formula & case & functional & remark & result \\
\hline
Si(100)-(2×1) with Cl-saturated dimers (1 Cl on each dimer Si) & one impact of a neutral 35 eV Ar atom, incident along the normal, aimed at a point 0.1 Å from the highest atom, which is Cl, on a line that passes 0.10 Å from Cl 1.9 Å above the top and 0.67 Å from Si at the top, slab at 0 K, depths below the host's highest atom, negative above it & r2SCAN molecular dynamics & one trajectory, not a mean & ΔE$_{pot}$(t = 66 fs) 14.79 eV; ΔE$_{pot}$(t = 105.4 fs) 24.29 eV; ΔE$_{pot}$(t = 147.4 fs) 26.78 eV; ΔE$_{pot}$(t = 189.4 fs) 22.21 eV; ΔE$_{pot}$(t = 228.4 fs) 21.04 eV; ΔE$_{pot}$(t = 270.4 fs) 21.92 eV \\
bare Pt(111) & one impact of a neutral 6.8 eV Xe atom, incident at 30° from the normal, on a line that passes 1.38 Å from Pt at the top and 1.12 Å from Pt at the top, slab at 0 K, depths below the host's highest atom, negative above it & r2SCAN molecular dynamics & one trajectory, not a mean & ΔE$_{pot}$(t = 1.3 fs) -0.07 eV; ΔE$_{pot}$(t = 24 fs) -0.11 eV; ΔE$_{pot}$(t = 44.4 fs) -0.07 eV; ΔE$_{pot}$(t = 65 fs) 0.38 eV; ΔE$_{pot}$(t = 87.8 fs) 2.85 eV; ΔE$_{pot}$(t = 93.5 fs) 3.24 eV \\
SiO$_2$(101) (α-cristobalite) with a surface F density of 4.9 nm⁻² & recoil ejection of O from the surface, kick 25° from the outward normal at a random open azimuth to the O atom, which has 2 O-Si bonds to the surface and lies 1.42 Å below the highest atom, 1.63 nm² cell at 0 K, one trajectory after a recoil of 14.03 eV & r2SCAN molecular dynamics & - & ΔE$_{pot}$(t = 57.24 fs) 11.52 eV \\
(0001) plane of graphite & one impact of a neutral 30 eV Ar atom, incident along the normal, aimed at a point 0.1 Å from the highest C atom, on a line that passes 0.10 Å from C at the top and 1.36 Å from C at the top, slab at 0 K, depths below the host's highest atom, negative above it & r2SCAN molecular dynamics & one trajectory, not a mean & ΔE$_{pot}$(t = 1.1 fs) -0.03 eV; ΔE$_{pot}$(t = 6.5 fs) 0.20 eV; ΔE$_{pot}$(t = 12 fs) 2.26 eV; ΔE$_{pot}$(t = 17.9 fs) 10.23 eV; ΔE$_{pot}$(t = 22.5 fs) 15.48 eV; ΔE$_{pot}$(t = 29.4 fs) 16.47 eV \\
β-Si3N4(0001) with 6.0 Cl and 6.0 NH per nm² & recoil ejection of NH from the surface, kick along the outward normal to the group NH as a whole, which has 2 N-Si bonds to the surface and whose N lies 1.88 Å below the highest atom, 1.50 nm² cell at 0 K, one trajectory after a recoil of 11.86 eV & r2SCAN molecular dynamics & - & ΔE$_{pot}$(t = 150.34 fs) 10.03 eV; ΔE$_{pot}$(t = 190.84 fs) 8.95 eV; ΔE$_{pot}$(t = 222.34 fs) 7.95 eV \\
bare W(100) surface & one impact of a neutral 15 eV He atom, incident along the normal, on a line that passes 0.70 Å from W at the top and 1.64 Å from W 1.5 Å below the top, slab at 0 K, depths below the host's highest atom, negative above it & r2SCAN molecular dynamics & one trajectory, not a mean & ΔE$_{pot}$(t = 13.9 fs) 2.10 eV; ΔE$_{pot}$(t = 16.6 fs) 1.77 eV; ΔE$_{pot}$(t = 24.4 fs) 0.95 eV; ΔE$_{pot}$(t = 32 fs) 0.64 eV; ΔE$_{pot}$(t = 39.5 fs) 0.39 eV; ΔE$_{pot}$(t = 46.9 fs) 0.38 eV \\
fluorinated ($\bar{1}$11)-oriented surface of monoclinic-phase HfO$_2$ with fluorine at 18.3 atoms per square nanometre & one impact of a neutral 5 eV Cl atom, incident along the normal, on a line that passes 1.14 Å from F 1.0 Å above the top and 1.30 Å from Hf 0.5 Å below the top, slab at 0 K, depths below the host's highest atom, negative above it & r2SCAN molecular dynamics & the total energy wasn't well conserved; one trajectory, not a mean & ΔE$_{pot}$(t = 93.8 fs) 2.73 eV; ΔE$_{pot}$(t = 129.8 fs) 2.74 eV; ΔE$_{pot}$(t = 171.8 fs) 2.61 eV; ΔE$_{pot}$(t = 213.8 fs) 2.00 eV; ΔE$_{pot}$(t = 255.8 fs) 1.94 eV; ΔE$_{pot}$(t = 294.8 fs) 2.12 eV \\